First-principles data

At the GGA-PBEsol level, a (100) slab of AgFeKF₆ [C2] (t_film = 5.9 Å) shows an ionization energy of 6.9 eV.
According to r²SCAN+rVV10, Zn incorporated on the Ga sublattice in cubic GaMo₄Se₈ (1/4 substitution) has a N(E) within ~0.4 eV of E_F of 0.409 states/eV per atom, a degree of spin polarisation around E_F of -36.32 %, a M_tot per cell of 4.961 Bohr magnetons and a largest local magnetic moment (spin contribution) of 0.279 Bohr magnetons.
At the GGA-PBEsol level, the (11-20) surface of HgSnSe [P3m1] (4.1 Å film) shows an ionization energy of 4.7 eV.
According to r²SCAN, PdIrRu [P3m1] has a N(E) within ~0.2 eV of E_F of 1.016 states/eV per atom.
According to HSE06, Cd₂Sc₂₅N₂₇ [Immm] (two dopants in close proximity) has a N(E) within ~0.4 eV of E_F of 0.176 states/eV per atom.
According to GGA-PBEsol, Pd2Au4InSn7 [P1] has a N(E) within ~0.4 eV of E_F of 0.373 states/eV per atom.
According to r²SCAN, BeSr₂P₂ [Cmc2₁] has a formation energy per atom of -1.1 eV atom⁻¹.
According to r²SCAN+SOC, Ge incorporated on the Al sublattice in AlNiTa₄ [P4/mcc] (1/4 substitution) has a N(E) within ~0.4 eV of E_F of 0.665 states/eV per atom.
According to r²SCAN, Pt substituting for Ge in MnCo2Ge [Fm-3m] (1 in 8) has a N(E) within ~0.4 eV of E_F of 0.463 states/eV per atom, a degree of spin polarisation around E_F of 24.75 %, a M_tot per cell of 42.56 Bohr magnetons and a largest local magnetic moment (spin contribution) of 3.338 Bohr magnetons.
At the r²SCAN level, a neutral Pt-site vacancy (site 1 of 4) in CuPt₂ [P3m1] (36-atom supercell, Pt-rich conditions) shows a formation energy E_f of 1.4 eV.
According to HSE06, L12 Rh₃Ta has a N(E) within ~0.4 eV of E_F of 0.388 states/eV per atom.
At the GGA-PBEsol level, Ag incorporated on the Pd sublattice in Pd₂Pt₉Ti [P4/mmm] (1/4 substitution) shows a ΔE_sub of 0.2 eV.
At the r²SCAN level, Bi substituting for Si (site 2 of 2) in MoSi7C8 [I-4m2] (1 in 14) shows a N(E) within ~0.4 eV of E_F of 0.167 states/eV per atom, a degree of spin polarisation around E_F of 2.34 %, a M_tot per cell of 4.22 Bohr magnetons and a largest local magnetic moment (spin contribution) of 1.166 Bohr magnetons.
At the rVV10 level, Si incorporated on the S sublattice (site 3 of 4) in 6R-TaS₂ (1/16 substitution) shows a ΔE_sub of 3.8 eV.
At the GGA-PBEsol level, MoTi₃C₃ [Cmcm] shows a N(E) within ~0.4 eV of E_F of 0.388 states/eV per atom.
At the r²SCAN level, NpOSe [P4/nmm] shows a largest local magnetic moment (spin contribution) of 3.183 Bohr magnetons.
According to GGA-PBEsol, AlFe₃V₂ [P4/mmm] (remark: without LO-TO splitting) has a highest optical phonon frequency at Γ of 389 cm⁻¹.
According to GGA-PBEsol, B substituting for C in Ge3SiC [C2/m] (1 in 6) has a ΔE_sub of -1.5 eV.
According to LDA, Ga₃Sc₁₀As₃ [P-62m] has a N(E) within ~0.4 eV of E_F of 0.784 states/eV per atom.
At the HSE06 level, a (11-20) slab of Pt₂YMgSi₂ [P-3m1] (t_film = 4.2 Å) shows a N(E) within ~0.2 eV of E_F of 0.452 states/eV per atom.
At the HISS+SOC level, TaScO₄ [Pmn2₁] shows a computed minimum direct band gap of 6.786 eV.
According to r²SCAN, PtNi₃La₂Ge₄ [P-4m2] has an a-axis length of 4.213 Å, a unit cell dimension c of 9.902 Å, a mass per unit volume of 8.876 g/cm^3, an average nearest-neighbor distance of 2.589 Å and an average distance from Ge to its 4 nearest neighbors of 2.448 Å.
According to r²SCAN+D3(BJ)-ATM+SOC, RhMoZr₂ [P4/mmm] has a N(E) within ~0.4 eV of E_F of 0.778 states/eV per atom.
According to r²SCAN, BiSb₃Ge₂O₁₀ [P1] has a computed band gap of 3.0 eV.